## amorphous Al2O3 with 7.2 OH per nm², surface Al atom (bonded to 4 O; 2.9 Å below the adsorbate-free surface's top heavy atom) beside reacted CF2 (turned into CH2F2O (with H2O from the slab, with no bond to the surface)), coverage 0.90 per nm²
r2SCAN on r2SCAN+rVV10 geometries results
remark: one small patch, and a learned potential made the glass; the surface is metastable, as it has a lower form; other products may be lower
initial-state Bader charge of Al (no core hole): 2.48 e
Bader charge of Al with the core hole (hole charge included): 2.94 e